Simulation summary

In₈Te₂Se₃S₃, atomically thin sheet | vdW-DF2 (remark: doubtful) | electron affinity χ 4.71 eV
(100) AgSbS₂ surface (space group Pnma), 12.3 Å film | HSE06 hybrid DFT | electron affinity χ 4.77 eV
HfMnO4 (space group P2/c), (010) surface, 5.1 Å film | HISS (remark: not the ground state) | electron affinity χ 5.61 eV
Ba4PBiO (space group I4mm), (100) surface, 10.2 Å film | DFT (PBEsol) | electron affinity χ 1.58 eV
(112̄0) ULa₂O₆ surface (space group P3̄m1), 5.9 Å film | HSE06 hybrid DFT | electron affinity χ 2.66 eV
(101) Rb₄SSe surface (space group P4/mmm), 18.0 Å film | MS0 | electron affinity χ 0.79 eV
CaTlI₃ (space group P2₁/m), atomically thin sheet, 2 layers | SOGGA | electron affinity χ 2.73 eV
NiGaO₃, (001)-cut slab, about 9 Å thick ({0001} on the underlying hexagonal axes), with Al for the outermost Ga | HSE06 hybrid DFT | electron affinity χ 5.50 eV